First-principles data

Within RPBE, grain-boundary diffusion of the Ni self-interstitial atom in CsCl-type NiAl along the Σ3 (112) symmetric [11̄0] tilt boundary (remark: not checked against measurements) is found to have a segregation energy from the same defect in bulk NiAl (negative if bound) of -1.06 eV.